Calculated properties

Within r2SCAN+rVV10, Co(acac)3 adsorbed on bare Cu(111) (non-dissociative adsorption, θ = 0.67 nm⁻²) (remark: partly dissociated, with a bond stretched by over 18%) is found to have a length of the shortest adsorbate-to-surface Co-Cu bond of 2.60 Å, a length of the shortest adsorbate-to-surface O-Cu bond of 2.02 Å, a maximum change in Co–O bond length upon adsorption of 2.262 Å, a maximum change in C–O bond length upon adsorption of 0.028 Å and a largest adsorption-induced change in C-C bond length of 0.020 Å.